DFT results

formula & case & method & remark & H dissociation energy to interstitial H 5.3 Å into a-In$_3$GaZn$_2$O$_8$, E$_F$ at mid-gap of a-In$_3$GaZn$_2$O$_8$ [eV] \\
\hline
V_In–H complex near the a-Al$_2$O$_3$/a-In$_3$GaZn$_2$O$_8$ interface & within non-crystalline In$_3$GaZn$_2$O$_8$, 2.3 Å from interface no. 1 & HSE06 hybrid DFT & one site in one model; the defect moves or rebonds away from this site; the passivant doesn't stay bonded at the defect; not checked against measurements & 0.03 \\